Simulation summary

1. one Se atom on free-standing graphene with a divacancy rebuilt as three pentagons and three heptagons: r2SCAN+rVV10 (remark: bonds of the sheet break open; the atom probably desorbs more easily than it passes) zero-point energy correction to the permeation barrier from the adsorption site 0.03 eV